DFT results

Compound  Symmetry  Theory  Theoretical smallest direct gap [eV]
orthorhombic InThBaP3  Cmcm  HSE06  1.41